Simulation summary

At the r2SCAN meta-GGA level, CoRuZnGe (F-43m) shows a formation energy of -0.10 eV/atom.